Calculations on BuSH adsorbed on dried amorphous SiO2, with strained, exposed Si and 1.4 free OH per nm² (coverage 0.69 per nm², intact) with rev-vdW-DF2//r2SCAN+rVV10 (remark: the same calculation in r2SCAN+rVV10 missed its lab check; one small patch, and a learned potential made the glass; the surface is metastable, as it has a lower form) yield an adsorption energy E_ads (negative = exothermic) of -1.13 eV.
With CCSD(T)//ωB97X-D3(BJ), we obtain for the gas-phase dissociative electron attachment e⁻ + TiCp(OH) → Ti(OH) + Cp⁻ (remark: not checked against measurements; a ground state's spin is unsure) a thermodynamic threshold energy at 0 K of 3.04 eV.
With ωB97M-V/SMD//B3LYP-D4, we obtain for the attack of H3PO4(aq) that breaks the Si–N bond of SiF3-N(SiH3)2 (a cluster representing silicon nitride) (3 further explicit waters, etchant at 1 mol/L, associative path) (remark: this method missed its lab check) an electronic energy change on forming the reactant complex from the isolated reactants of -36.2 kJ/mol, an electronic energy of the first transition state (Si-O bond formation) relative to the separated reactants of -36.4 kJ/mol, an electronic energy of the first intermediate (adduct) relative to the separated reactants of -66.0 kJ/mol, an electronic energy ΔE of the second TS (transfer of H) measured from the separated reactants of -22.0 kJ/mol, a ΔE_elec of INT2 (adduct) vs. separated reactants of -60.3 kJ/mol and a relative electronic energy of TS3 (Si-N scission, separated reactants set to zero) of -37.9 kJ/mol.
Calculations on interstitial W inside the layer in free-standing monolayer WS2 (2H) under 4% biaxial tension with rev-vdW-DF2 yield a favoured charge state q for EF in the middle of the gap of 0.00 e.
With harmonic transition-state theory on optB88-vdW//rev-vdW-DF2, we obtain for Ti(C2H4)F3* → TiF3* + C2H4* on the Al-terminated γ-TiAl (110) surface (remark: the same calculation in rev-vdW-DF2 missed its lab check on barriers) a log10 of the rate constant of the forward reaction in s⁻¹ at 200 °C of 4.6, a log10 of the rate constant of the forward reaction in s⁻¹ at 300 °C of 6.1, a log10 of the rate constant of the forward reaction in s⁻¹ at 400 °C of 7.1 and a common logarithm of the rate constant of the back reaction in s⁻¹ per site, at 300 °C and unit coverages of 12.7.
Calculations on a single interstitial Cu atom in a-TeO2 (charge -1, Fermi level at mid-gap, mean over cells' lowest sites) with HSE06 on r2SCAN geometries (remark: not checked against measurements; a learned potential made the glass) yield a dissolution energy with respect to a free Cu atom of -2.00 eV.
Calculations on an H atom (neighbours Ga at 1.62 Å (which has 4 O); nearest O at 2.45 and 2.46 Å) at an O vacancy holding one H (charge +1; as H on metal; the missing O was bonded to 3 Ga and 1 Zn; nearest metals Ga at 1.8 Å, Ga at 2.2 Å, Ga at 2.3 Å, Zn at 2.3 Å and Ga at 2.9 Å) in In-Ga-Zn oxide (amorphous, 1:3:2 metal atomic ratio) with HSE06 on r2SCAN geometries (remark: such values missed their lab check, which had only other elements; a learned potential made the glass) yield a ²H quadrupole coupling constant C_Q of 0.062 MHz and an asymmetry parameter η of the electric field gradient tensor of 0.10.
With ωB97X-D3(BJ), we obtain for gaseous BH2(OMe) (name: methoxyborane) a center-to-ligand B-H separation of 1.204 Å, a B–O separation of 1.345 Å, a ∠H–B–H of 123 degrees, a smallest H–B–O bond angle of 117 degrees and a ∠(H–B–O)_max of 120 degrees.